Simulation summary

| Formula | Symmetry | Theory | Remark | Result |
|---|---|---|---|---|
| trigonal Al2GaIn3O9 | P-3m1, No. 164 | DFT (PBE) | - | volume 10.8 Å³/atom |
| trigonal ordered Sn0.5Si0.5C | P3m1, No. 156 | MACE-MPA-0 (machine-learned potential) | without LO-TO splitting | highest zone-center phonon 705 cm-1 |